Simulation summary

## ScNiGa2 (space group Cmcm)
vdW-DF2 results
density of states N(E) averaged over approximately EF ± 0.2 eV: 0.416 states/eV per atom

## Sn4Ni2Pt (space group R-3m), (10-11) slab, 10.7 Å slab
HSE06 hybrid DFT results
density of states N(E) averaged over approximately EF ± 0.2 eV: 0.392 states/eV per atom

## V4AlC2P (space group P-6m2)
r2SCAN meta-GGA results
density of states N(E) averaged over approximately EF ± 0.2 eV: 0.448 states/eV per atom

## gamma-lithium iron dioxide (space group I41/amd)
DFT (PBEsol) results
density of states N(E) averaged over approximately EF ± 0.2 eV: 0.648 states/eV per atom
electron spin polarization in an energy window around EF: -48.10 %
maximum atom-resolved spin moment: 2.675 μB
lab value: ordered moment = 4.5 μB (tetragonal, for Fe, 77 K)

## GaMn3, (10-10)-cut slab, thickness of about 9 Å, with substitution of the outermost Ga by Al
r2SCAN meta-GGA results
remark: doubtful
density of states N(E) averaged over approximately EF ± 0.2 eV: 0.565 states/eV per atom
electron spin polarization in an energy window around EF: -10.96 %
maximum atom-resolved spin moment: 3.166 μB

## Rh3Cr (space group Pm-3m)
PBEsol+SOC results
density of states N(E) averaged over approximately EF ± 0.2 eV: 0.924 states/eV per atom
maximum atom-resolved spin moment: 1.718 μB
magnitude of the largest atomic orbital magnetic moment: 0.020 μB

## Ta4CS5 (space group C2/m), (100) slab, 7.3 Å slab
MS1 results
density of states N(E) averaged over approximately EF ± 0.2 eV: 0.274 states/eV per atom

## NiHf2C (space group Cmcm), (110) slab, 6.5 Å slab
DFT (PBEsol) results
density of states N(E) averaged over approximately EF ± 0.2 eV: 0.598 states/eV per atom

## Sn3PdLa3Ge2 (space group P-62m), (10-10) slab, 6.6 Å slab
HSE06 hybrid DFT results
density of states N(E) averaged over approximately EF ± 0.2 eV: 0.471 states/eV per atom

## ScLaSe2 (space group R-3m), (11-20) slab, 7.9 Å slab
DFT (PBEsol) results
density of states N(E) averaged over approximately EF ± 0.2 eV: 0.704 states/eV per atom

## Zn2Au2LaMg (space group P-3m1), (11-20) slab, 6.7 Å slab
vdW-DF3-opt1 results
density of states N(E) averaged over approximately EF ± 0.2 eV: 0.674 states/eV per atom

## Co2Pt2Cu (space group Imm2)
SOGGA results
density of states N(E) averaged over approximately EF ± 0.2 eV: 1.049 states/eV per atom
electron spin polarization in an energy window around EF: -60.46 %
maximum atom-resolved spin moment: 1.779 μB

## CuAg2Mg, (100)-cut slab, film thickness ca. 10 Å, Miller indices {110} in the underlying tetragonal lattice, Cd substitution at the outermost Ag positions
DFT (PBEsol) results
density of states N(E) averaged over approximately EF ± 0.2 eV: 0.309 states/eV per atom

## BiCu3S4 (space group Pmn21), (010) slab, 13.0 Å slab
HSE06 hybrid DFT results
density of states N(E) averaged over approximately EF ± 0.2 eV: 0.521 states/eV per atom

## Cu4Co, (0001)-cut slab, approx. thickness: 10 Å, orientation: {111} (parent cubic basis), substitution: Fe for outermost Cu
HSE06 hybrid DFT results
density of states N(E) averaged over approximately EF ± 0.2 eV: 0.366 states/eV per atom
electron spin polarization in an energy window around EF: -38.28 %
maximum atom-resolved spin moment: 3.203 μB

## BaAg2Ge2, (100) film, about 9 Å thick, with Au for the outermost Ag
DFT-LDA results
remark: doubtful
density of states N(E) averaged over approximately EF ± 0.2 eV: 0.524 states/eV per atom

## CoTaTe2 (space group P21/c), two-dimensional structure, layer count 2
r2SCAN+rVV10 results
density of states N(E) averaged over approximately EF ± 0.2 eV: 0.454 states/eV per atom

## Pt2CuIn4 (space group R-3m)
HSEsol results
density of states N(E) averaged over approximately EF ± 0.2 eV: 0.377 states/eV per atom

## Hf3N (space group R-3c), (11-20) slab, 11.0 Å slab
HSE06 hybrid DFT results
density of states N(E) averaged over approximately EF ± 0.2 eV: 0.533 states/eV per atom

## Rh3GeBi2 (space group Cmc21), (100) surface, 17.4 Å film
HSE06 hybrid DFT results
density of states N(E) averaged over approximately EF ± 0.2 eV: 0.460 states/eV per atom

## Y4RuCu3 (space group P4/mmm), (110) surface, 9.6 Å film
HSE06 hybrid DFT results
density of states N(E) averaged over approximately EF ± 0.2 eV: 0.663 states/eV per atom

## IrSc2O6 (space group P42/mnm), (001) slab, 14.0 Å slab
HSEsol+SOC results
density of states N(E) averaged over approximately EF ± 0.2 eV: 0.301 states/eV per atom

## Al2Ru3B2 (space group Cmmm)
DFT (PBEsol) results
density of states N(E) averaged over approximately EF ± 0.2 eV: 0.392 states/eV per atom

## RuTi3 (space group Fm-3m), (110) slab, 11.0 Å slab
r2SCAN meta-GGA results
density of states N(E) averaged over approximately EF ± 0.2 eV: 0.838 states/eV per atom
electron spin polarization in an energy window around EF: 11.32 %
maximum atom-resolved spin moment: 1.402 μB